Calculated properties

B3LYP-D4/C-PCM gives the first activated complex in the rupture of the Si-N bond of the SiCN model cluster Si(NH₂)₃-NHSi(CH₃)₃ by the F⁻ anion in aqueous medium (3 further explicit waters, etchant at 1 mol/L, associative path; at this point: Si-F forms) a silicon–nitrogen separation along the bond to the leaving group of 1.727 Å, a modulus of the imaginary frequency ωi of 147 1/cm, a bond-forming Si–F distance of 2.293 Å and an angle between the incoming and leaving groups at the reaction center of 81 deg.